{"compound": "CoNiCuAl", "space_group": "I-4m2", "method": "LDA", "remark": "doubtful: it includes the strain energy of another functional's geometry", "formation energy [eV per atom]": -0.24}